DFT results

r2SCAN run on Sr2AgGa3 (space group Fmmm) finished: permittivity at 633 nm (ε1) = -11, permittivity at 633 nm (ε2) = 9.1
r2SCAN run on Sr2Mg6Si3 (space group P-62m) finished: permittivity at 633 nm (ε1) = 10, permittivity at 633 nm (ε2) = 17
r2SCAN run on SrCo2Ga2B (space group P4/mmm) finished: permittivity at 633 nm (ε1) = 5.1, permittivity at 633 nm (ε2) = 10
r2SCAN run on GaAg4Sc5 (space group No. 123) finished: permittivity at 633 nm (ε1) = -2.7, permittivity at 633 nm (ε2) = 10
r2SCAN run on Ga2AgCa (space group No. 62) finished: permittivity at 633 nm (ε1) = 8.2, permittivity at 633 nm (ε2) = 25
r2SCAN run on GaPt3Y4 (space group No. 25) finished: permittivity at 633 nm (ε1) = -4.0, permittivity at 633 nm (ε2) = 11
r2SCAN run on SnInBa (space group No. 187) finished: permittivity at 633 nm (ε1) = 3.2, permittivity at 633 nm (ε2) = 20
r2SCAN run on Hf5PtZn4 (space group P4/mmm) finished: permittivity at 633 nm (ε1) = 1.1, permittivity at 633 nm (ε2) = 25
r2SCAN run on CrMnIrGa (space group F-43m) finished: permittivity at 633 nm (ε1) = 7.8, permittivity at 633 nm (ε2) = 24
r2SCAN run on Al8Ag4Y (space group No. 139) finished: permittivity at 633 nm (ε1) = -4.2, permittivity at 633 nm (ε2) = 35
r2SCAN run on Al5NiY (space group No. 123) finished: permittivity at 633 nm (ε1) = 6.6, permittivity at 633 nm (ε2) = 25
r2SCAN run on Ti4HgGaN2 (space group P-6m2) finished: permittivity at 633 nm (ε1) = -0.13, permittivity at 633 nm (ε2) = 21
r2SCAN run on SrPd2InGa2 (space group P-3m1) finished: permittivity at 633 nm (ε1) = -5.1, permittivity at 633 nm (ε2) = 12
r2SCAN run on YMg12 (space group I4/mmm) finished: permittivity at 633 nm (ε1) = -26, permittivity at 633 nm (ε2) = 21
r2SCAN run on Zn2SrLi2Ge2 (space group No. 166) finished: permittivity at 633 nm (ε1) = 13, permittivity at 633 nm (ε2) = 12
r2SCAN run on Sr3Cu9Ga2 (space group Immm) finished: permittivity at 633 nm (ε1) = -8.3, permittivity at 633 nm (ε2) = 10